At the r2SCAN+U level, B2Eu2MgO6 (space group C2/m) shows an average spin moment per Eu atom including induced moments of 7 Bohr magnetons.
According to r2SCAN+U+rVV10, MgMn2Br6 (space group C2/m) has an average spin moment per Mn atom including induced moments of 5 Bohr magnetons.
At the r²SCAN level, Ag2CoCuO4 (space group P2/m) shows an average spin moment per Cu atom including induced moments of 1.87 Bohr magnetons.
According to r2SCAN+U+rVV10, CaCl6KMn (space group C2/c) has an average spin moment per Mn atom including induced moments of 4 Bohr magnetons.
At the r²SCAN level, GdLiP2S6 (space group P-1) shows an average spin moment per Gd atom including induced moments of 7 Bohr magnetons.
At the r²SCAN level, Y4CoPt3 (space group Pmm2) shows an average spin moment per Co atom including induced moments of 1.23 Bohr magnetons.
At the r2SCAN+rVV10 level, CuPd3O8 (space group C2/m) shows an average spin moment per Cu atom including induced moments of 1 Bohr magnetons.
According to r2SCAN+U, CoLiO8Se2 (space group C2/m) has an average spin moment per Co atom including induced moments of 4 Bohr magnetons.
At the r²SCAN level, AgF6Sr2 (space group Cmce) shows an average spin moment per Ag atom including induced moments of 1 Bohr magnetons.
According to r2SCAN+U+rVV10, RbNiBr3 (space group P63/mmc) has an average spin moment per Ni atom including induced moments of 2 Bohr magnetons.
At the r²SCAN level, CuGa2PtTi2 (space group P-6m2) shows an average spin moment per Ti atom including induced moments of 0.84 Bohr magnetons.
According to r2SCAN+U, CaCoO4Sr (space group P-1) has an average spin moment per Co atom including induced moments of 5 Bohr magnetons.